DFT results

Formula & Symmetry & Case & Theory & Remark & Result \\
\hline
AlCuPtY$_{3}$Mg$_{3}$ & P3 & neutral point defect $\mathrm{Al_{Mg}}$, 27 atoms per supercell, pure elements as reference & PET-OMat-S (machine-learned potential) & - & formation energy E$_{f}$ -0.6 eV \\
Pd$_{2}$Ca$_{6}$Ge & P$\bar{6}$2m & - & BEEF-vdW & doubtful: it includes the strain energy of another functional's geometry & enthalpy of formation -0.5 eV/atom \\
CuGeAsSe & R3m & (11-20) surface, 7.9 Å film & r²SCAN & - & E$_{vac}$ − E$_{VBM}$ 5.1 eV \\
Cd$_{3}$MgSe$_{4}$ & P$\bar{4}$3m & - & HSE & - & calculated density 4.971 g/cm3; mean NN distance 2.609 Å; lattice parameter a 6.094 Å; average distance between Se and its 4 nearest neighbours 2.639 Å \\